Within PET-MAD-S 1.6 (machine-learned potential), Cu2HgGeTe2SSe (Cm) (-1.2% [001] uniaxial strain) (remark: without LO-TO splitting) is found to have a top zone-centre optical mode of 305 cm⁻¹.
InScAl2Sb4 (I-4) was studied in r2SCAN (remark: without LO-TO splitting), where its top zone-centre optical mode equals 300 cm⁻¹.